Simulation summary

With PBEsol, we obtain for Ti at the Σ3 (112)[1-10] symmetric tilt grain boundary in bcc Mo (one solute atom per 0.73 nm²) (remark: only its sign in r2SCAN was checked against measurements) a change in Griffith work of interfacial separation per solute atom (Rice-Wang, negative if embrittling), solute at the energetically preferred site on either fracture surface of -0.21 eV.

With r2SCAN, we obtain for interstitial H at the Σ5 (310)[001] symmetric tilt grain boundary in CsCl-type RhAl (one solute atom per 0.84 nm²) (remark: not checked against measurements) a Rice-Wang change in work of separation per solute atom, solute left in its as-cleaved position (negative if embrittling) of -0.29 eV, a solute-induced change in work of separation, without solute migration to a more stable surface site of -0.06 J/m^2 and an EFS^seg (interstitial site in bulk RhAl, solute unmoved by the cleavage, negative = binding) of -1.76 eV.

With r2SCAN, we obtain for C at the fcc Cu Σ7(111) twist grain boundary (one solute atom per 1.16 nm²) (remark: only its sign was checked against measurements) a change in Griffith work of interfacial separation per solute atom (Rice-Wang, negative if embrittling), solute at the energetically preferred site on either fracture surface of 0.26 eV and a Δ(2γ_int), solute at its most stable site on either fracture surface of 0.04 J/m^2.

Calculations on Ta_Ni at the Σ5 (310)[001] STGB of CsCl-type NiAl (one solute atom per 0.78 nm²) with PBEsol (remark: not checked against measurements) yield a change in Griffith work of interfacial separation per solute atom (Rice-Wang, negative if embrittling), solute at the energetically preferred site on either fracture surface of 0.60 eV.

Calculations on Cl substituting for Co at the coincidence interface of Si-terminated CoSi2(111) with bcc Ta(110) (one solute atom per 1.22 nm², matched at 5:8 surface cells, rotated by 24.7°, Ta strained by 0.5% and -1.5%) with PBEsol (remark: the same calculation in r2SCAN missed its lab check; an idealized interface, with no sites tried inside the Ta; the conductor would break within itself first) yield a Rice-Wang embrittlement energy per solute atom, signed negative for embrittlers and positive for cohesion enhancers, solute ending up on the CoSi2 fracture surface of -2.61 eV.

Calculations on interstitial B at the Σ9 (221)[1-10] symmetric tilt grain boundary in fluorite CoSi2 (one solute atom per 1.27 nm²) with r2SCAN (remark: not checked against measurements) yield a change in Griffith work of interfacial separation per solute atom (Rice-Wang, negative if embrittling), solute at the energetically preferred site on either fracture surface of -0.44 eV, a Δ(2γ_int), solute at its most stable site on either fracture surface of -0.06 J/m^2 and a free surface segregation energy E_seg (bulk CoSi2 interstitial reference, solute in its lowest-energy site on either fracture surface, exothermic negative) of -1.89 eV.

Calculations on O at the Ru(0001)/Ta-terminated WC-type TaN(0001) coincidence interface (one solute atom per 1.01 nm², matched at 16:13 surface cells, rotated by 13.9°, TaN strained by 2.2% and 2.2%) with PBEsol (remark: the same calculation in r2SCAN missed its lab check; an idealized interface, with no sites tried inside the TaN; the conductor would break within itself first) yield a Rice-Wang embrittlement energy per solute atom, signed negative for embrittlers and positive for cohesion enhancers, solute ending up on the TaN fracture surface of -3.14 eV.

With r2SCAN, we obtain for C_Si at the (101) twin boundary of MnP-type NiSi (one solute atom per 1.01 nm²) (remark: not checked against measurements; the fracture surfaces are metastable) a Rice-Wang change in work of separation per solute atom, solute left in its as-cleaved position (negative if embrittling) of -0.49 eV, a solute-induced change in work of separation, without solute migration to a more stable surface site of -0.08 J/m^2 and a solute segregation energy to the free surface of NiSi, substitutional bulk reference, no migration to another surface site after cleavage (negative favours segregation) of -0.95 eV.